DFT results

compound, case, method, remark, fragmentation energy at 0 K [eV]
gas-phase dissociation PCl2(hmds)⁻ → PCl(hmds)⁻ + Cl, hmds: bis(trimethylsilyl)amido, ωB97M-V//ωB97X-D3(BJ), not checked against measurements, 3.13
gas-phase dissociation BMe2(hfac)⁺ → BMe(hfac) + CH3⁺, hfac: hexafluoroacetylacetonato, ωB97M-V//ωB97X-D3(BJ), not checked against measurements, 2.36